DFT (r2SCAN) predicts that Sr₃Pd₄As₄ (Pmmm) has a formation energy from the elements of -0.99 eV/atom.